[r2SCAN+rVV10//rev-vdW-DF2] reaction HI* → H* + I* on Mo(110) precovered with 2.3 (Cp) per nm², periodic surface cell of 1.75 square nanometres (remark: the same calculation in rev-vdW-DF2 missed its lab check on clean surfaces' barriers; the clean surface was searched harder than the layer; the saddle is mainly another motion than the bond's breaking; the clean surface's cell may differ in width; the clean surface's value is doubtful): change in transition-state energy from the clean surface, with both energies relative to the gas = 0.07 eV
[r2SCAN with HSE06 band edges + a polaron self-interaction correction] LiNbO3-type lithium metatantalate, Sr substitutional on Ta (SrTa): E_ZPL (electron capture, initial charge -2) = 3.69 eV, reorganisation energy λ for electron capture by a centre of charge -2 = 1.49 eV, average phonon energy ⟨ħω⟩ for electron trapping at a defect of charge -2 = 63 meV, lower bound on the Huang–Rhys factor S for electron capture in charge state -2 = 23.5, classical barrier height Eb for radiationless electron capture at defect charge -2 = 0.81 eV, emission FWHM at room temperature for electron capture in charge state -2 = 0.79 eV